Computed values

Crystal; Space group; System; Theory; Remark; Result; experiment
Ni2Pd3PtSi3; Amm2; (010) face, film 5.3 angstroms in thickness; PBEsol; -; γ_surf 2.1 J/m^2; -
Ti3NbC2; Imm2; Ta substituting for Ti (site 2 of 3), 8.33% Ta; WC; -; DOS within ~0.4 eV of EF 0.648 states/eV per atom; -
SiHfO4; P4/nbm; (100) face, film 10.1 angstroms in thickness; HSE06@PBE; -; theoretical bandgap 6.0 eV; bulk SiHfO4 (amorphous): band gap 6.0 eV
PtCs2C2; P-3m1; (11-20) face, film 5.8 angstroms in thickness; r²SCAN; -; VBM depth below vacuum 1.0 eV; -
AuIn2Sn2; C2/m; (001) surface, 19.1 Å film; PBEsol; -; DOS within ~0.2 eV of EF 0.497 states/eV per atom; -
ZnCu7; P2/m; Fe substituting for Cu (site 1 of 5), 1-in-28 replacement; r²SCAN; doubtful: it includes the strain energy of another functional's geometry; energy of substitution 0.7 eV; -
CdHgSTe; P3m1; (11-20) face, film 8.7 angstroms in thickness; WC; -; VBM depth below vacuum 5.3 eV; -
SnGeSe4; -; ultrathin sheet; PBEsol; -; VBM depth below vacuum 5.7 eV; -
K8Se3S; Pm-3m; -; PBE; -; "orientationally averaged electronic relative permittivity εr,∞ 3.255; long-wavelength index of refraction (isotropic average) 1.804; Δn (ne − no) 0.000"; -
TiGeSi; C2/c; (001) surface, 10.8 Å film; r²SCAN+rVV10; -; DOS within ~0.2 eV of EF 0.602 states/eV per atom; -
AlGaSc3N5; I4mm; -; PBEsol; -; average volume per atom 10 Å³/atom; -
Si2CO2; I-4m2; ultrathin sheet, 3L; HSE06@PBE; -; theoretical bandgap 4.0 eV; -
zinc-blende CdO; -; Ag substituting for Cd, 1-in-16 replacement; PBE; -; "a 5.152 Å; average distance from the dopant site to its 4 nearest neighbors 2.258 Å; relative change in mean atomic volume -0.114 %"; -
Ti4ZrN5; I4/m; (001) face, film 8.7 angstroms in thickness; LDA (VWN); doubtful: it includes the strain energy of another functional's geometry; γ_surf 1.7 J/m^2; -
CoLi6Cl8; I4/mmm; Mg substituting for Li, 1-in-12 replacement; PBE; -; energy of substitution 0.1 eV; -
Mg4Cs8SbAs3I4; P1; -; AM05; -; electron effective mass 0.23 m0; -